DFT results

Calculations on Pb3CdS2Se2 (space group R3m, #160) (+2.4% shear strain between [11-20] and [1-100]) with DD-r²SCANH yield a calculated smallest valence-to-conduction band gap at the same k-point of 1.135 eV.